| Crystal | Space group | Case | Method | Result |
|---|---|---|---|---|
| MnRhCaSi2 | I-4m2, no. 119 | - | GGA-PBEsol | density of states within about 0.2 eV of the Fermi level 0.579 states/eV per atom; spin polarisation near the Fermi level -39.87 %; largest spin moment on one atom 2.309 μB |
| ZnSn2CdTe4 | C2/m, no. 12 | - | HSE | density of states within about 0.2 eV of the Fermi level 0.155 states/eV per atom |
| Y2Pt2In | Immm | - | r²SCAN | density of states within about 0.2 eV of the Fermi level 0.522 states/eV per atom; Drude plasma energy (mean over directions) 4.172 eV; resistivity times mean free path, ρλ (mean over directions) 16.39 10⁻¹⁶ Ω m² |
| TiZrCSe | P-6m2, no. 187 | - | GGA-PBEsol | density of states within about 0.2 eV of the Fermi level 0.239 states/eV per atom; shear modulus (Hill average) 119.0 GPa; Young's modulus (Hill average) 289.2 GPa; elastic constant C11 300.2 GPa; elastic constant C12 90.20 GPa; elastic constant C13 106.1 GPa |
| MnFe2Si | Fm-3m | - | MVS | density of states within about 0.2 eV of the Fermi level 0.928 states/eV per atom; mean Fermi velocity 3.221 10⁵ m/s; spin polarisation near the Fermi level -40.49 %; largest spin moment on one atom 2.650 μB |
| Zn4V3 | P6/mmm, no. 191 | - | vdW-DF-cx | density of states within about 0.2 eV of the Fermi level 0.641 states/eV per atom |
| L12 Pd3Ti | - | +1% biaxial strain in the (001) plane | HSE | density of states within about 0.2 eV of the Fermi level 0.306 states/eV per atom; mean Fermi velocity 3.128 10⁵ m/s; energy relative to the unstrained cell 2.427 meV/atom; mean in-plane stress, positive in tension 2.627 GPa |
| Sc2AsBi | P63/mmc, no. 194 | at 1.5 GPa | GGA-PBEsol | density of states within about 0.2 eV of the Fermi level 0.430 states/eV per atom |
| CuTe2S | Cm, no. 8 | - | r²SCAN | density of states within about 0.2 eV of the Fermi level 0.252 states/eV per atom; mean Fermi velocity 7.094 10⁵ m/s; Drude plasma energy (mean over directions) 3.847 eV; resistivity times mean free path, ρλ (mean over directions) 27.18 10⁻¹⁶ Ω m² |
| TiHfN | P3m1, no. 156 | - | LDA | density of states within about 0.2 eV of the Fermi level 1.008 states/eV per atom; mean Fermi velocity 2.320 10⁵ m/s |
| GaIrLa2Sb | P4/mmm, no. 123 | on the lattice of La2CoGaSb | HSE | density of states within about 0.2 eV of the Fermi level 0.405 states/eV per atom |
| ZrCaB4 | P6/mmm, no. 191 | - | BEEF-vdW | density of states within about 0.2 eV of the Fermi level 0.281 states/eV per atom |
| AlFeRuHf | F-43m, no. 216 | - | LDA | density of states within about 0.2 eV of the Fermi level 1.048 states/eV per atom; mean Fermi velocity 2.462 10⁵ m/s; spin polarisation near the Fermi level -49.52 %; largest spin moment on one atom 0.626 μB |
| Ta3Ti3N4 | P4mm | - | r²SCAN | density of states within about 0.2 eV of the Fermi level 0.465 states/eV per atom |
| Mg2CaSr3 | P4/mmm, no. 123 | on the lattice of Ba3CaMg2 | LDA | density of states within about 0.2 eV of the Fermi level 1.074 states/eV per atom |
| Co2ZrLa | P4/mmm, no. 123 | - | r²SCAN | density of states within about 0.2 eV of the Fermi level 1.004 states/eV per atom |
| InSn | P-1 | - | HSE | density of states within about 0.2 eV of the Fermi level 0.434 states/eV per atom; mean Fermi velocity 13.79 10⁵ m/s |
| Zn2Si | Fm-3m | +1% biaxial strain in the (001) plane | r²SCAN | density of states within about 0.2 eV of the Fermi level 0.192 states/eV per atom; mean Fermi velocity 10.14 10⁵ m/s; energy relative to the unstrained cell 0.916 meV/atom; mean in-plane stress, positive in tension 0.922 GPa |
| Mo6NbHf | P4/mmm, no. 123 | - | HSE | density of states within about 0.2 eV of the Fermi level 0.495 states/eV per atom |
| Cr2FeS4 | C2/m, no. 12 | - | AM05 | density of states within about 0.2 eV of the Fermi level 0.778 states/eV per atom |
| Zn2Au2LuMg | P-3m1, no. 164 | - | GGA-PBEsol | density of states within about 0.2 eV of the Fermi level 0.405 states/eV per atom; shear modulus (Hill average) 35.18 GPa; Young's modulus (Hill average) 94.08 GPa; elastic constant C11 181.1 GPa; elastic constant C12 103.9 GPa; elastic constant C13 57.48 GPa |
| ZnGePAs | R3m, no. 160 | at 1 GPa | r2SCAN+SOC | density of states within about 0.2 eV of the Fermi level 0.042 states/eV per atom |
| NiFe2W | I4/mmm, no. 139 | - | AM05 | density of states within about 0.2 eV of the Fermi level 0.982 states/eV per atom; mean Fermi velocity 3.063 10⁵ m/s; spin polarisation near the Fermi level -35.61 %; largest spin moment on one atom 1.399 μB |
| SnZn6Nb | P4/mmm, no. 123 | - | GGA-PBEsol | density of states within about 0.2 eV of the Fermi level 0.390 states/eV per atom; elastic constant C11 161.1 GPa; elastic constant C12 69.12 GPa; elastic constant C13 58.08 GPa; elastic constant C33 127.3 GPa; elastic constant C44 -4.51 GPa |